DFT results

| crystal | space group | functional | remark | result |
|---|---|---|---|---|
| InSb3S2Te4 | Pm | r2SCAN+D3(BJ) | - | theoretical bandgap 0.43 eV |
| perovskite manganese titanate | - | HSE06 hybrid DFT | not the ground state | total magnetic moment per atom 1.00 μB/atom |